With DFT-PBEsol, we obtain for NiAuCu3In (P-6m2) a density of states within about 0.2 eV of the Fermi level of 0.386 states/eV per atom.
With r2SCAN+rVV10, we obtain for rock-salt TaC (Fm-3m) (+1.6% uniaxial strain along [110]) a density of states within about 0.2 eV of the Fermi level of 0.298 states/eV per atom, a mean Fermi velocity of 10.03 10⁵ m/s, an energy relative to the unstrained cell of 4.655 meV/atom and a uniaxial stress, positive in tension of 8.472 GPa.
Calculations on the Al-Mo-Cu compound Al3Mo2Cu (P4/mmm, #123) ((001) plane strained biaxially by +1%) with DFT-PBEsol yield a density of states within about 0.2 eV of the Fermi level of 0.554 states/eV per atom, an energy relative to the unstrained cell of 2.247 meV/atom and a mean in-plane stress, positive in tension of 2.362 GPa.
With r2SCAN+D3(BJ)-ATM, we obtain for the Pd-Al compound PdAl2 (Fm-3m, #225) (P = 8 GPa) a density of states within about 0.2 eV of the Fermi level of 0.352 states/eV per atom and a mean Fermi velocity of 11.29 10⁵ m/s.